Computed values

Compound & Space group & Functional & DOS within ~0.4 eV of E$_{F}$ [states/eV per atom] & Free-carrier plasma energy averaged over all directions [eV] & Direction-averaged resistivity scaling figure of merit (ρ$_{0λ}$) [10⁻¹⁶ Ω m²] \\
\hline
AgAl & #59 & DFT (PBEsol) & 0.251 & 6.494 & 13.19 \\